Simulation summary

formula	symmetry	case	method	remark	result
glassy InGaZnO₄	-	Zn atom (bonded to 4 O; 3.74 Å from the defect) at an O vacancy holding one H (charge -1; as H on metal; the missing O was bonded to 1 Ga and 2 Zn; nearest metals Zn at 1.9 Å, Ga at 2.0 Å, Zn at 2.1 Å, Ga at 2.6 Å and Zn at 2.9 Å)	HSE06 on r2SCAN geometries	such values missed their lab check; a learned potential made the glass; metals trap two of the electrons, and in HSE06 such forms are almost never as stable as charge +1; includes a lasting rearrangement of the glass	C_Q (e²qQ/h) of ⁶⁷Zn 23.2 MHz
amorphous oxide of In and Ga in the atomic ratio 3:1	-	In atom (bonded to 6 O at 2.15 to 2.31 Å), sample 4, generated by quenching, no defect introduced	LAK on r2SCAN geometries	such values missed their lab check, which had only other elements; a learned potential made the glass	C_Q (e²qQ/h) of ¹¹⁵In 127 MHz
3R-MoS2	R3m	interstitial B, in the growth that favours it most, with chemical potentials relative to the elements of -0.2 eV for B	r2SCAN+rVV10 with HSE06 band edges	a lower state may be missing; not checked against measurements	formation energy E_f of the defect with charge +2 for a Fermi level at the top of the valence band 2.94 eV; formation energy E_f of the defect with charge +1 for a Fermi level at the top of the valence band 2.94 eV; formation energy E_f of the defect with charge 0 for a Fermi level at the top of the valence band 3.65 eV; formation energy E_f of the defect with charge -1 for a Fermi level at the top of the valence band 4.35 eV; midgap formation energy 3.64 eV
Sn at the Σ5 (310)[001] symmetric tilt grain boundary in fcc Rh	-	substituting for Rh 2.9 Å from the boundary plane, one solute atom per 0.91 nm²	r2SCAN	this method missed its lab check	segregation energy ΔE_seg from a bulk Rh substitutional site (negative if bound) -0.02 eV
amorphous HfO₂ with 6.7 OH per 100 Å² of surface	-	tetrakis(tert-butoxo)hafnium adsorbed on a full inhibitor layer of (dimethylamino)trimethylsilane (bound by SiMe3(NMe2) + H* → SiC3H9* + C2H7N; 2.5 per nm²), supercell area of 1.19 nm²	transition-state theory on HSE06-D3(BJ)//r2SCAN+rVV10	not checked against measurements; crowded by its periodic images; one patch of a glass that a learned potential made; with estimated vibrations	Arrhenius activation energy of molecular desorption at 250 °C 0.98 eV; log10 of the rate coefficient for molecular desorption in s⁻¹ at 150 °C 9.2; log10 of the rate coefficient for molecular desorption in s⁻¹ at 250 °C 11.4; log10 of the rate coefficient for molecular desorption in s⁻¹ at 350 °C 12.9
the intermediate in the aqueous cleavage of the Ga-P bond of Ga(OH)2(H2O)-PH2 (a cluster model of GaP) by acid hydrolysis with H3O⁺	-	3 further explicit waters, etchant at 1 mol/L, hydrolysis; at this point: with the bond whole and no new group other than water on the metal	ωB97M-V/SMD//B3LYP-D4	-	Ga–P(leaving group) Wiberg bond index 0.66; intrinsic atomic orbital (IAO) charge on the Ga center 1.26 e; IAO partial charge of the leaving phosphorus atom 0.30 e
wurtzite GaN	P6₃mc	B-F pair (BGa–FN), charge 0, atom: N with 1 B at 1.61 Å and 3 Ga at 1.95 to 2.01 Å, 1.6 Å from the defect	PBEsol ΔSCF on r2SCAN geometries	such values missed their lab check	N 1s core-level shift relative to the perfect crystal 0.21 eV
reaction MoH2(EtCp)* → MoH2* + (EtCp)* on Mo(110)	-	-	RPBE//rev-vdW-DF2	this method puts whole depositions too far uphill	ΔE_rxn (species adsorbed separately) 0.51 eV
unsupported (011) nanosheet comprising 4 cationic layers of orthorhombic Pca21-ZrO₂	-	P along c, adsorption of 1 OH⁻ on the P+ surface and 1 H⁺ on the P− surface per 38 Å²	PBEsol on r2SCAN+rVV10 geometries	not checked against measurements; sensitive to the arrangement of H	vacuum level of the positively polarized surface relative to the negatively polarized surface 0.92 eV
Ir(111)/Ru(0001) (coherent interface, interfacial solute: H)	-	A = 0.77 nm² per solute, coincidence lattice of 1:1 surface meshes, azimuthal rotation 0°, Ru strained by 0.5% and 0.5%	PBEsol	the same calculation in r2SCAN missed its lab check; an idealized interface, with no sites tried inside the Ru; the conductor would break within itself first	Rice-Wang ΔW_sep per solute, solute retained on the cleaved Ir surface (< 0 embrittling) -1.09 eV
AbBcA BaCcB-stacked α-In₂Se₃ bilayer with the fourfold-coordinated sides facing outward	-	under -4% biaxial strain, stacking listed bottom to top, anions in uppercase	optB86b-vdW	not checked against measurements; a layer's own planes slip at some shifts, so it may keep its form only by symmetry; sensitive to the choice of valence shells	vertical distance between the nearest atomic planes of adjacent layers 3.028 Å
anatase TiO₂ with 3 Ti replaced by Hf in a supercell of 8 formula units	-	space group P2, single quasi-random configuration, relaxed stress-free cell, referred to ideal anatase axes with a ≤ b	r2SCAN+rVV10	not checked against measurements; includes local shifts around the defects	average polar displacement of Ti along a 0.005 Å; mean Ti polar displacement along the b axis 0.005 Å; mean Ti polar displacement ⟨uc⟩ 0.000 Å; polarization P from ionic displacements and formal charges 0.6 μC/cm²